First-principles data

With r2SCAN, we obtain for the strontium lanthanum iridium oxide SrLaIrO<sub>6</sub> (#163) a Sr 4d partial density of states at the Fermi level per eV per Sr atom of 0.059, a La 5d partial density of states at the Fermi level per eV per La atom of 0.064, a La 4f partial density of states at the Fermi level per eV per La atom of 0.037, an Ir 5d partial density of states at the Fermi level per eV per Ir atom of 1.37 and an O 2p partial density of states at the Fermi level per eV per O atom of 0.42.
With r2SCAN, we obtain for WMo (Cmme) a W 5d partial density of states at the Fermi level per eV per W atom of 0.35 and a Mo 4d partial density of states at the Fermi level per eV per Mo atom of 0.44.
Calculations on Ba3Ag5 (Cmcm) with r2SCAN yield a Ba 5d partial density of states at the Fermi level per eV per Ba atom of 0.67 and an Ag 4d partial density of states at the Fermi level per eV per Ag atom of 0.024.
With r2SCAN, we obtain for the Ti-In-Bi compound Ti<sub>5</sub>In<sub>2</sub>Bi (#139) a Ti 3d partial density of states at the Fermi level per eV per Ti atom of 0.90, an In 5s partial density of states at the Fermi level per eV per In atom of 0.009, an In 5p partial density of states at the Fermi level per eV per In atom of 0.12, a Bi 6s partial density of states at the Fermi level per eV per Bi atom of 0.004 and a Bi 6p partial density of states at the Fermi level per eV per Bi atom of 0.077.